Simulation summary

[r2SCAN+rVV10] ruthenium adatom on free-standing monolayer hexagonal BN (remark: the conduction band edge is a weakly bound state; such values missed their lab check): transition level below conduction band (+1/0) = 4.55 eV, transition level below conduction band (0/-1) = 1.10 eV
[DD-PBE0] interstitial O in amorphous In-Ga-Zn oxide (In:Ga:Zn = 2:1:3), at a site where it rests at charge 0 as a peroxide ion, with O bonded to Ga at 1.91 Å, In at 2.38 Å, and O bonded to Zn at 2.01 Å, Zn at 2.02 Å, Zn at 2.15 Å (remark: a learned potential made the glass; not checked against measurements, and a related check on crystals missed; one site in one model; includes a lasting rearrangement of the glass): transition level below conduction band (0/-2) = 1.12 eV, transition level above valence band (0/-2) = 1.78 eV
[DD-PBE0] O-site vacancy in a low-density amorphous InGaZnO₄ model (4.75 g/cm³), mean over sites (remark: a learned potential made the glass; not checked against measurements): transition level below conduction band (+2/0) = 1.05 eV, transition level below conduction band (+2/0, after any downhill hop at each charge) = 0.91 eV, transition level below conduction band (+2/0, with both charges kept at one site) = 1.13 eV
[r2SCAN] O₂ as a molecular interstitial in an amorphous In₂O₃ matrix, at a site beside a void where it rests at charge 0 as a triplet O2 molecule, with O bonded to no metal, and O bonded to In at 2.62 Å (remark: a learned potential made the glass; not checked against measurements, and a related check on crystals missed; one site in one model): transition level below conduction band (0/-2) = 0.08 eV
[HSE06 (relaxed in HSE06)] O vacancy holding two H in amorphous In-Zn oxide (In:Zn = 5:1), mean over sites (remark: a learned potential made the glass; not checked against measurements; the RPA puts such levels lower in energy): transition level below conduction band (+2/0) = -1.17 eV
[HISS] a-InGaZnO (In:Ga:Zn = 1:3:2) with one O atom replaced by N, at an O site originally bonded to Ga at 1.84 Å, Zn at 1.98 Å, Ga at 2.01 Å, Zn at 2.16 Å (remark: a learned potential made the glass; not checked against measurements, and a related check on crystals missed; a single hole may be bound too weakly; one site in one model): transition level below conduction band (+1/0) = 1.08 eV, transition level below conduction band (0/-1) = 1.70 eV, transition level above valence band (+1/0) = 2.75 eV, transition level above valence band (0/-1) = 2.13 eV
[DD-PBE0] a-InGaZnO (In:Ga:Zn = 2:3:1) with one O atom replaced by F, at an O site originally bonded to Ga at 1.88 Å, Ga at 2.02 Å, Zn at 2.12 Å, In at 2.22 Å (remark: a learned potential made the glass; not checked against measurements; one site in one model): transition level below conduction band (+1/-1) = -0.44 eV
[DD-PBE0] a-InGaZnO (In:Ga:Zn = 5:1:6) with one O atom replaced by N, at an O site originally bonded to Zn at 2.02 Å, In at 2.14 Å, Zn at 2.24 Å, In at 2.36 Å (remark: a learned potential made the glass; not checked against measurements, and a related check on crystals missed; one site in one model): transition level below conduction band (+1/-1) = 0.57 eV, transition level above valence band (+1/-1) = 2.39 eV